Calculated properties

Calculations on In8PdCe2 [No. 123] (uniaxial strain ε = +3% along [100]) with mTASK yield a total magnetic moment per atom of 0.20 μB/atom. Calculations on Fe2MoGe [No. 40] with r²SCAN yield a total magnetic moment per atom of 1.28 μB/atom. Calculations on Ga5CoU [No. 123] with PBEsol yield a total magnetic moment per atom of 0.00 μB/atom. Calculations on Co2Al5 [R-3m] (spins ferromagnetic) with mTASK yield a total magnetic moment per atom of 0.26 μB/atom.